Calculated properties

According to r²SCAN+rVV10, the reaction Hf-O + HBr → Hf-Br + H-O of one molecule with one Hf-O bond in vitreous HfSiO4 (representative Hf–O bond of 2.11 Å, attacked Hf 6-coordinated by O, leaving O bonded to 1 Si and 2 Hf at 92° and 135° to the bond, product state) (remark: a learned potential made the glass; other bonds change too; the attacked bond doesn't fully break) has a net charge on the attacked Hf by Bader partitioning of 2.62 e, an AIM charge on the departing oxygen atom of -1.46 e, a net atomic charge of the molecule's Br from Bader analysis of -0.58 e and a transferred-H Bader charge of 0.63 e.